First-principles data

We ran r2SCAN+rVV10 on Li2BaPtCl8 (P-1) and found that its VB1–VB2 splitting is 0.12 eV.
We ran r2SCAN+U+rVV10 on WCl3 (P1) and found that its NV (300 K) is 8.7e+19 per cm³, its valence-band separation Ev1 − Ev2 within the VBM spin channel is 0.16 eV and its energy distance to the opposite-spin VBM is 0.08 eV.
We ran r²SCAN on Ba3In2Ge3 (Cmcm) and found that its ħω_p is 1.23 eV, its RMS Fermi velocity is 3.21 ×10⁵ m/s, its ρλ is 111 ×10⁻¹⁶ Ω m², its minimum plasma frequency is 1.10 eV, its ħω_p (max) is 1.41 eV and its ρλ along the most favorable axis is 84.0 ×10⁻¹⁶ Ω m².
When Sc8PtCu2 (C2/m) is calculated with r²SCAN, the g(EF) is 0.50 per eV per atom.